Calculated properties

## thermal ALD MoSi2 grown on Si-terminated (10-11) hexagonal MoSi2 with MoO2Br2, SiCl4 and H2 dosed in that order, doses: 10 Pa for 2 s then 100 Pa for 10 s then 100 Pa for 10 s, with 5 s purges
a mean-field microkinetic model on r2SCAN+rVV10//rev-vdW-DF2 (worse than guessing on published processes) results
remark: this model missed its lab check; some by-products' volatility is assumed; saturation is unsure, as dense layers rebuild the surface; no growth of MoSi2, with solid SiO2 favoured; that may be false, as this functional puts deposition too far uphill
net Mo GPC at 100 °C: 0.00 atoms/nm²
net Si GPC at 100 °C: 0.00 atoms/nm²
net Mo GPC at 200 °C: 0.00 atoms/nm²
net Si GPC at 200 °C: 0.00 atoms/nm²
net Mo GPC at 300 °C: 0.00 atoms/nm²
net Si GPC at 300 °C: 0.00 atoms/nm²